| formula | space group | case | theory | result |
|---|---|---|---|---|
| GaAlNAs | P3m1 | +1.5% uniaxial strain along [0001], other dimensions held | PBE | mean nearest-neighbour distance 2.119 Å; minimum first-shell distance around As 2.358 Å; distance from arsenic to the furthest atom in its first coordination sphere 2.538 Å |
| Si5C3 | P-43m | +3% biaxial strain in the (001) plane, other dimensions held | PBE | mean nearest-neighbour distance 2.039 Å; minimum first-shell distance around C 2.011 Å; distance from carbon to the furthest atom in its first coordination sphere 2.018 Å |